compound, space group, theory, largest local d moment surviving at long times in the paramagnet [μ_B], maximum equal-time d-shell moment [μ_B], m*/m_band
Ti2CuAl3, P63/mmc, PBEsol+DMFT, 0.372, 1.683, 1.302